We ran DFT (r2SCAN) on monoclinic CS2Sc6 (space group P21/c) and found that its mean Sc Bader volume is 15.5 Å^3, its mean C Bader volume is 18.3 Å^3 and its mean S Bader volume is 25.8 Å^3.